MgSe [R3m], P substituting for Se (site 3 of 3), 1 in 12 / DFT (PBEsol) / cell spin magnetic moment 1 μ_B / highest spin moment of any atom 0.416 μ_B
BiInSb2Se6 [Cm], sheet, 1 layer / r2SCAN+D4 / calculated min. direct gap 1.373 eV
Hf6AgSb2, (10-10) film, about 13 Å thick (on the ordered crystal's own axes), with Sc for the outermost Hf / HSE06 hybrid DFT / vacuum work function 3.68 eV
ordered Rb0.5Na0.5MgBi [No. 99] / DFT (PBEsol) / c44 6.49 GPa / Poisson's ratio νH in the Hill approximation 0.257 / aggregate compressional wave velocity VP 2.497 km/s / speed of sound (shear waves, polycrystal) 1.428 km/s / Debye characteristic temperature from elastic data 147.4 K
TiTaNbMn3 [No. 139] / DFT-LDA (remark: doubtful: it includes the strain energy of another functional's geometry) / heat of formation -0.25 eV atom⁻¹
Pt3Ni4Al7 [No. 123] / N12 / heat of formation -0.80 eV atom⁻¹
ordered In0.5Ga0.5Sb [No. 21], neutral gallium vacancy (V_Ga) (site 1 of 2), 36-atom host supercell / r2SCAN meta-GGA / density of electronic states g(E) within roughly 0.4 eV on either side of the Fermi level 0.401 states/eV per atom
Au3AgCu2(101) slab [No. 123], film thickness 10.9 Å / DFT (PBEsol) / specific surface energy 1.33 J m-2